Simulation summary

monoclinic ZrO2, space group P21/c, doped with calcium (3.12% of cation sites) and containing 1.56% compensating oxygen vacancies, lattice-matched to the polar phase's (001) plane under +2% biaxial strain, own minimum-energy orientation, cation disorder from a single Zr31CaO63 SQS | r2SCAN+rVV10 | effective coordination number of Ca 5.9 | mean bond length of Ca 2.273 Å | effective coordination number of Zr 6.6 | mean bond length of Zr 2.137 Å | effective coordination number of O 3.4 | mean bond length of O 2.142 Å
amorphous InGaZnO4 cooled from the melt at 3 K/ps, O atom (bonded to 1 Ga and 2 Zn; 3.08 Å from the defect) at an O vacancy (charge 0; the missing O was bonded to 1 In, 1 Ga and 2 Zn; nearest metals Ga at 1.7 Å, Zn at 1.7 Å, In at 2.6 Å, Zn at 2.8 Å and Ga at 3.7 Å) | r2SCAN (remark: not checked against measurements; a learned potential made the glass; with the core hole its sign may differ) | initial-state O 1s binding-energy shift (relative to its element's mean in the defect-free film) -0.19 eV | initial-state O 1s binding-energy shift (relative to the same atom without the defect) 0.25 eV
(Zn, Ti)-codoped w-GaN with Zn on 16.7% and Ti on 16.7% of cation sites, (0001)-oriented film at 0% biaxial strain, single Ga32Zn8Ti8N48 special quasirandom structure, monodomain | LDA (remark: not checked against measurements) | piezoelectric constant e33 1.05 C/m² | piezoelectric constant e31 -0.46 C/m² | piezoelectric constant e15 -0.24 C/m² | piezoelectric constant e31,f of a clamped film -0.85 C/m²
zinc-blende gallium(III) arsenide, O_As–V_Ga, charge -1, spin 1/2, about Cs symmetry, nucleus: O with 3 Ga at 2.00 Å, part of the defect, 4.35 Å from the atom with the most spin | r2SCAN on HSE06 geometries | quadrupole coupling eQVzz/h of ¹⁷O 7.40 MHz | net spin on the atom (in its Voronoi cell) 0.002 electrons
Ga,Ta-codoped polar orthorhombic ZrO2 (Pca2₁) with 6.25% Ga and 6.25% Ta on the cation sites, stress-free, single Zr28Ga2Ta2O64 special quasirandom structure, lowest-barrier path found without constraints for polarization reversal in 32 formula units | HSE06 on r2SCAN+rVV10 geometries | theoretical band gap (at the transition state) 5.51 eV
ion-pair production in the gas phase (e + SnO(OH) → SnO⁺ + OH⁻ + e) | PBE0-D3(BJ)//ωB97X-D3(BJ) (remark: not checked against measurements) | thermochemical threshold energy at 0 K 9.84 eV
gaseous SnI3, name: tin triiodide | B2GP-PLYP-D3(BJ)//ωB97X-D3(BJ) (remark: not checked against measurements) | vertical ionization energy 8.14 eV | adiabatic ionization energy 7.64 eV | adiabatic electron affinity 3.87 eV
rutile titania, V_Ti center, charge -1, spin 1/2, about C1 symmetry, nucleus: O with 1 O at 1.30 Å and 1 Ti at 2.24 Å, part of the defect and with the most spin | DD-PBE0 on HSE06 geometries (remark: this charge is never the stable one; the state is in doubt) | isotropic ¹⁷O hyperfine coupling a -37.5 MHz | axial ¹⁷O hyperfine coupling b (A∥ = a + 2b) -92.1 MHz | quadrupole coupling eQVzz/h of ¹⁷O 15.3 MHz | net spin on the atom (in its Voronoi cell) 0.535 electrons
bare Al(111) following bromine adsorption, 10.9 × 10¹⁴ cm⁻² Br added, reaction 1/2 Br2(g) → Br(surface), periodic surface cell, 0.83 nm² in area | RPBE//r2SCAN+rVV10 (remark: r2SCAN+rVV10 missed its lab check; a rebuilt layer, which a real surface needn't reach) | mean reaction energy (from zero up to this coverage) -1.40 eV | mean reaction energy (from 7.3 per nm² up to this coverage) -1.28 eV
In-Ga-Zn oxide (amorphous, 2:1:2 metal atomic ratio), In atom (bonded to 5 O and 1 H; to 6 O without the defect; 2.15 Å from the defect) at an O vacancy holding two H (charge +2; as one H on metal and a hydroxyl; the missing O was bonded to 2 In, 1 Ga and 1 Zn; nearest metals Zn at 1.9 Å, In at 2.2 Å, Ga at 2.4 Å, In at 2.6 Å and Zn at 3.2 Å) | HSE06 on r2SCAN geometries (remark: such values missed their lab check, which had only other elements; a learned potential made the glass) | quadrupole coupling C_Q of ¹¹⁵In 228 MHz
bare Co(0001), reaction Hf(NMe2)4 → Hf(NMe2)3* + NMe2* (Hf(NMe2)4 = tetrakis(dimethylamido)hafnium) at a full inhibitor layer of butanethiol (bound by BuSH → C4H9S* + ½ H2; 6.1 per nm²), less one molecule per cell,, 1.47 nm² cell | optB88-vdW//r2SCAN+rVV10 (remark: not checked against measurements; a structure isn't fully relaxed; a surface atom is drawn up, over an unknown barrier; from a constrained structure, not a true saddle) | transition-state energy (relative to the separated reactants) 3.85 eV | activation barrier (from the adsorbed state) 4.66 eV
first transition state (TS1) along the pathway by which HCl breaks the Ge–O bond of GeH2(SiH3)-OH (a cluster representing SiGe) in water, 3 further explicit waters, etchant at 1 mol/L, its parts already together, associative path; at this point: Ge-Cl forms and 2 H transfers | B3LYP-D4/C-PCM | Ge-O distance (bond to the leaving group) 1.893 Å | magnitude of the imaginary frequency 431 cm-1 | Ge-Cl distance (forming bond) 3.085 Å | angle between the forming bond and the bond to the leaving group 170 degrees
β-Si3N4(0001) functionalized with NH2 at 6.0/nm² and NH at 6.0/nm², band of the antisymmetric N-H stretch of NH2 bonded to Si (one mode per cell) at the reacting site before the step N-HfCl3* + NH3 → N-HfCl2(NH2)* + HCl (earlier: HfCl4 binds at N-H and loses Cl as HCl), computational cell 1.5 nm² in area | PBEsol (remark: not checked against measurements; rough, from few k-points) | infrared intensity (per cell, summed over both in-plane directions) 31 km/mol
rutile TiO2 with 1 Be for Ti and 2 Sb for Ti in 8 formula units, lowest arrangement found, stress-free, space group P1, the ideal rutile cell's axes a ≤ b | PBEsol on r2SCAN+rVV10 geometries (remark: this method missed its lab check; the rutile cell is partly reconstructed) | optical permittivity along a 5.49 | optical permittivity along b 5.58 | optical permittivity along c 6.15
W on Ti's site in amorphous Ti47N33O20, mean over sites | PBEsol on r2SCAN geometries (remark: not checked against measurements; a learned potential made the glass) | substitution energy (against bulk W and bulk Ti) 2.76 eV
bare Si(100)-p(2×2), buckled-dimer reconstruction, reaction Ti(NMe2)4 → Ti(NMe2)3* + NMe2* (dissociative adsorption), slab model with a 1.18 nm² lateral cell | r2SCAN+rVV10 | length of the new Ti-Si bond in the product 2.56 Å | length of the new N-Si bond in the product 1.74 Å
the gas-phase dissociative ionization e⁻ + HfF4(py) → HfF4 + pyridine⁺ + 2 e⁻, py: pyridine | B2GP-PLYP-D3(BJ)//ωB97X-D3(BJ) (remark: not checked against measurements) | thermochemical threshold energy at 0 K 10.33 eV
hydroxylated (001) surface of monoclinic HfO2 with 7.6 bridging OH groups per nm², C atom (in C8H25HfN4; bonded to 3 H and N; C-N 1.45 Å; one of 6 alike) of reacted Hf(NMe2)4 (turned into C8H25HfN4 (with H from the slab, on Hf and O)), surface concentration Γ = 0.95 nm⁻² | r2SCAN+rVV10 (remark: other products may be lower) | shortest bond length C-H 1.09 Å | longest bond length C-H 1.10 Å | height above the adsorbate-free surface's top heavy atom 3.9 Å
a-Ga-Zn-O (cation ratio Ga:Zn = 1:1), O atom (bonded to 4 Zn; 3.26 Å from the defect) at an O vacancy (charge 0; the missing O was bonded to 2 Ga and 2 Zn; nearest metals Zn at 1.7 Å, Ga at 1.8 Å, Ga at 1.8 Å, Zn at 2.6 Å and Zn at 3.1 Å) | HSE06 on r2SCAN geometries (remark: such values missed their lab check; a learned potential made the glass) | quadrupole coupling C_Q of ¹⁷O 1.60 MHz
Ni2Al3 (space group P-3m1, #164), H_i migration | r2SCAN (remark: not checked against measurements) | migration barrier for diffusion in three dimensions (without zero-point energy) 0.66 eV | migration barrier for diffusion in three dimensions (with zero-point energy) 0.63 eV
quartz (silicon dioxide) (space group P3221, #154), C_O–F_i, q = 0, S = 1/2, approximately C1 symmetry | DD-PBE0 on HSE06 geometries | net spin on all the C atoms 0.79 electrons | net spin on all the F atoms 0.09 electrons | net spin on all the O atoms 0.08 electrons | net spin on all the Si atoms 0.04 electrons
clean, atomically flat MnP-type PtSi(010) surface, A = 134 Å² per surface cell | PBEsol + Boltzmann transport (remark: the same calculation in r2SCAN missed its lab check on pure metals) | diffuseness 1 - p of electron scattering (share of drift momentum lost, 0 if specular) 0.293 | added resistivity times thickness per surface of a thick film (averaged over current directions) 8.75 μΩ cm nm | added resistivity times thickness per surface of a thick film (current along [100]) 11.36 μΩ cm nm | added resistivity times thickness per surface of a thick film (current along [001]) 6.24 μΩ cm nm | diffuseness 1 - p of electron scattering (share of drift momentum lost, 0 if specular) (before relaxation) 0.286 | added resistivity times thickness per surface of a thick film (if it were fully diffuse) 29.93 μΩ cm nm
the gas-phase dissociation PH2(NHtBu) → PH2 + NHtBu | PBE0-D3(BJ)//ωB97X-D3(BJ) (remark: not checked against measurements) | bond dissociation energy at 0 K 2.95 eV
amorphous Ga2O3, O atom (bonded to 3 Ga; 2.24 Å from the defect) at an O vacancy (charge +2; the missing O was bonded to 4 Ga; nearest metals Ga at 2.1 Å, Ga at 2.2 Å, Ga at 2.3 Å, Ga at 2.4 Å and Ga at 3.3 Å) | r2SCAN (remark: not checked against measurements; a learned potential made the glass; without the cell's charged background, about 0.2 eV higher per unit of positive charge; with the core hole its sign may differ) | initial-state O 1s binding-energy shift (relative to its element's mean in the defect-free film) 0.77 eV | initial-state O 1s binding-energy shift (relative to the same atom without the defect) 0.47 eV